Simulation summary

compound	space group	system	functional	remark	result	experimental value
Ruddlesden–Popper LiLaTiO4	-	(100) slab, thickness t = 5.6 Å	PBEsol+U	-	theoretical band gap 2.26 eV	-
Pt2Mo-type VNi2	Immm, no. 71	(001) slab, thickness t = 7.5 Å	revPBE	doubtful: it includes the strain energy of another functional's geometry	surface energy 2.47 J/m2	-
tetragonal MgCu2ZrC2	P4/mmm, no. 123	nitrogen-on-carbon substitution, dopant: N, 12.5%	PBE	-	density of states within about 0.4 eV of the Fermi level 0.458 states/eV per atom	-
orthorhombic GaAl2SbAs2	F222, no. 22	-	LDA	-	mean electron effective mass 0.05 m_e	-
alpha-FeF3	-	neutral interstitial lithium atom, 32-atom simulation cell, +1.5% equibiaxial strain parallel to (0001)	PBE	-	largest shift of a host atom 0.340 Å	-
cubic YB6	Pm-3m, no. 221	neutral yttrium vacancy, 28-atom host supercell	LDA	doubtful	density of states within about 0.4 eV of the Fermi level 0.059 states/eV per atom	-
orthorhombic BaSnGe2	Cmcm, no. 63	-	r²SCAN	doubtful	density of states at the Fermi level 0.328 states/eV per atom	-
VCoSi	F-43m	(110) surface, 7.7 Å film	MACE-MPA-0 (machine-learned potential)	-	surface energy 2.06 J/m2	-
α-quartz SiO2	-	(0001) slab, thickness t = 5.5 Å	HSE06@PBE	-	ionization energy 9.61 eV	SiO2 (amorphous): ionisation energy = 9.4 eV
tetragonal SrCa2La	P4/mmm, no. 123	-	PBEsol	-	density of states within about 0.4 eV of the Fermi level 1.490 states/eV per atom; shear modulus (Hill average) 11.19 GPa; Young's modulus (Hill average) 28.25 GPa; energy of mixing from SrCa and CaLa in the Pm-3m structure 29.73 meV/atom	-
orthorhombic Si2SnGe	Pmm2, no. 25	neutral germanium on the tin site (site 2 of 2), 24-atom host supercell	LAK	-	theoretical widest gap near the Fermi level 0.772 eV; theoretical gap between filled and empty levels 0.772 eV	-
Co2ZrSi2	I4/mmm	Hf substituting for Zr, 1 in 5	PBEsol	-	lattice constant a 3.702 Å; lattice constant c 9.570 Å; mean distance from the doped site to its 16 nearest neighbours 2.943 Å; change in volume per atom -0.299 %	-
rhombohedral GeSi3C3Sn	R3m, no. 160	-	SevenNet-0 (machine-learned potential)	without LO-TO splitting	highest zone-center phonon frequency 850 cm-1	-
NiAl5	P2/m	(001) surface, 19.4 Å film	EAM (force field)	doubtful: the cells may differ in a second way, such as a distortion that only some of them made, so their differences needn't come from the stated change	surface energy 1.00 J/m2	-
trigonal Al3P2As	P3m1, no. 156	(11-20) slab, thickness t = 5.9 Å	HSE06	-	theoretical smallest direct gap 1.084 eV	-
ZnSe	-	(11-20) film, about 8 Å thick, with S for the outermost Se	HSE06	-	ionization energy 6.68 eV	-